Calculated properties

| Compound | Symmetry | Theory | Remark | Result |
|---|---|---|---|---|
| Os(10-11)/Cu2ZnGeSe4(103) stack | - | r2SCAN+rVV10 | this method failed a lab check: work of separation | interfacial work of separation 3.06 J/m2 |
| ordered W0.5Mo0.5C | P-6m2 | r²SCAN | - | calculated density 12.15 g/cm3; formation energy ΔE_cp relative to the most competing phases 2 meV/atom; atomization energy per atom 7.37 eV/atom; N(E_F) 0.17 per eV per atom |
| ErIr2Pt | P4/mmm | GGA-PBEsol | - | shear modulus 127 GPa; modulus of elasticity in tension 324 GPa |
| Rh(001)/rock salt-structured MgO(001) interface | - | r2SCAN+rVV10 | this method failed a lab check: a work of adhesion's change between two substrates | interfacial work of separation 1.11 J/m2; work of adhesion (limited to the metal's work of cohesion) 1.11 J/m2; contact angle (CA) 130 deg |
| PbF2(111) on top of MnTe(0001) | - | r2SCAN+rVV10 with HSE06 band edges | - | E_v(film) - E_v(substrate) -4.12 eV; E_c(film) - E_c(substrate) 0.240 eV |
| Fm-3m NaI(100) on R-3 Y6WO12(11-20) | - | r2SCAN+rVV10 | - | interfacial work of separation 0.693 J/m2; shortest film–substrate distance 2.30 Å; interfacial dipole shift 1.48 eV |
| Si2H2Se3 | P61 | r²SCAN | - | in-plane strain for the best match to the GaN(0001) substrate without symmetry breaking 1.6 %; minimum matching area on GaN(0001) within 2% lattice mismatch 35 Å²; lattice mismatch strain with GaN(0001) for the best simple match that retains symmetry 1.6 %; epitaxial strain on GaN(0001) (best simple match) 1.6 % |
| R-3c TeO3(0001) on P63/mmc MoSe2(0001) | - | r2SCAN+rVV10 with HSE06 band edges | - | E_v(film) - E_v(substrate) -2.93 eV; E_c(film) - E_c(substrate) -1.19 eV |
| PbSnO3/KTaO3 on KTaO3(001) | - | a dielectric-dependent hybrid with spin–orbit coupling | - | E_v(first layer) - E_v(second layer) 0.569 eV; calculated energy gap of the first layer 3.18 eV; calculated energy gap of the second layer 3.77 eV |
| Fm-3m Pt(110) on I41/amd HfSiO4(101), fit 2 | - | r2SCAN+rVV10 with HSE06 band edges | this method failed a lab check: a barrier's change between two metals on one substrate | n-type Schottky barrier height 4.45 eV; p-type Schottky barrier height 2.84 eV |
| WC | R3m | r²SCAN | the crystal is unstable | −ΔE_rxn with solid Ni 0.04 eV per Ni atom |
| TiO2(110) (P42/mnm)/GaS(0001) stack, lattice match 2 | - | r2SCAN+rVV10 | - | interfacial work of separation 0.261 J/m2; shortest film–substrate distance 3.04 Å; interfacial dipole shift -0.131 eV |
| ZnF2(100) on top of TeO3(10-11) | - | r2SCAN+rVV10 with HSE06 band edges | - | E_v(film) - E_v(substrate) -1.40 eV; E_c(film) - E_c(substrate) 1.61 eV |
| HfSiO4(110) on top of AgBr(100) | - | r2SCAN+rVV10 with HSE06 band edges | - | E_v(film) - E_v(substrate) -3.50 eV; E_c(film) - E_c(substrate) 1.85 eV |
| InGaSb2(100) [zincblende (110)]/GaSb(110) stack | - | r2SCAN+rVV10 | - | interfacial work of separation 1.31 J/m2; shortest film–substrate distance 2.63 Å; interfacial dipole shift 0.0240 eV |
| Sb2Se3(100) on top of LaTaO4(100) | - | r2SCAN+rVV10 with HSE06 band edges | - | E_v(film) - E_v(substrate) 2.21 eV; E_c(film) - E_c(substrate) -1.45 eV |